Simulation summary

Within DFT-PBEsol, Al5 As1 N2 P2 (#119) (at 1.5 GPa) is found to have a static permittivity of 12.7.

Within DFT-PBEsol, Ga1 Pt2 Sb1 Zr2 (#122) (remark: doubtful) is found to have a static permittivity of 21.6.

Cl1 F2 K1 (#166) was studied in DFT-r2SCAN, where its static permittivity equals 6.0.

Within DFT-PBEsol, Rb4OSe (P4/mmm) (remark: doubtful: two programs disagree under PBEsol) is found to have a static permittivity of 14.0.

H6 Ru1 Sr2 (#225) (+2% biaxial strain in the (001) plane) was studied in DFT-PBEsol, where its static permittivity equals 11.1.

Cs1 I2 (#12) was studied in DFT-PBEsol, where its static permittivity equals 10.9.

Within DFT-PBEsol, As1 Li2 Nb1 O6 (#148) is found to have a static permittivity of 51.8.

2H delafossite silver aluminum oxide (+3% uniaxial strain along [0001], other dimensions held) was studied in DFT-PBEsol, where its static permittivity equals 11.0.